| Crystal | Symmetry | Case | Method | Remark | Result |
|---|---|---|---|---|---|
| monoclinic MnV<sub>2</sub>S<sub>6</sub> | C2/m | - | RPA@PBEsol | doubtful: it includes the strain energy of another functional's geometry | formation energy per atom -0.9 eV atom⁻¹ |
| TaMoRu3Co3 | P-4m2, #115 | +1.5% shear strain between [100] and [001] | r2SCAN | - | avg. NN distance r<sub>NN</sub> 2.608 Å; shortest Ta nearest-neighbour distance 2.603 Å; longest Ta–X distance (X = first-shell neighbor) 2.651 Å |
| cubic MgHfCu<sub>4</sub> | F-43m | - | optB88-vdW | - | D(E) averaged from about 0.2 eV below to about 0.2 eV above E<sub>F</sub> 0.374 states/eV per atom |
| trigonal In<sub>2</sub>B<sub>2</sub>P<sub>3</sub>As | P3m1 | - | r2SCAN | - | calculated electronic band gap 0.0 eV |